Computed values

## Hf1 O4 Zr1 [Pc], strontium replacing hafnium adjacent to carbon replacing oxygen, polar orthorhombic phase, Hf and Zr in alternate (001) planes, charge 0, at a 3-fold site of O, C1 symmetry
r2SCAN meta-GGA results
remark: the structure may be metastable in r2SCAN
interatomic distance d_C–O from the defect C, averaged over 2 adjacent O atoms: 1.502 angstrom
net spin magnetic moment: 0 Bohr magnetons